crystal, space group, system, functional, remark, result
CdZn3S2Te2, #38, Imm2 order, Stillinger-Weber (force field), -, E − E(Cmm2 ordering) 1.229 meV per atom
Mg2Sc2AlGaO8, Pm, +1.6% uniaxial strain along [100], revPBE, doubtful, harmonic average of the effective mass of holes over crystal directions 2.109 m_0
Pd3Cd3Bi2, #6, -, PET-OMAD-S (machine-learned potential), -, B_0 84 GPa
Cu6ZnGe, #187, +1.6% biaxial strain in the (0001) plane, PET-OMAD-S (machine-learned potential), -, E_strained − E_unstrained 4.375 meV per atom; ⟨σ_∥⟩ (tension positive) 3.569 GPa
hcp Mg, P63/mmc, at 8 GPa, DFT-PBE, -, DOS near E_F (about ±0.2 eV) 0.379 states/eV per atom
Ru3IrO8, #65, -, MACE-MPA-0 (machine-learned potential), -, volume per atom 11.0 Å^3/atom
Al4PAs2Sb, #25, +1.6% uniaxial strain along [100], DFT-PBE, -, calculated minimum vertical band gap 0.925 eV
Au2PdInSn4, #10, "+1.5% biaxial strain in the (001) plane, other dimensions held", DFT (r2SCAN), -, DOS near E_F (about ±0.2 eV) 0.415 states/eV per atom; E_strained − E_unstrained 4.962 meV per atom; ⟨σ_∥⟩ (tension positive) 2.223 GPa
Ga2TeSe, -, sheet, DFT (LDA), doubtful, electron affinity χ 3.99 eV
ordered In1.5Al0.5O3, #146, +0.8% biaxial strain in the (0001) plane, DFT (LDA), -, E_strained − E_unstrained 1.594 meV per atom; ⟨σ_∥⟩ (tension positive) 3.082 GPa
TiSiC2, P3m1, -, PW91, -, calculated band gap 1.18 eV
Sr2NbSnO6, #123, at 6 GPa, PET-OMat-S (machine-learned potential), -, volume per atom 13.5 Å^3/atom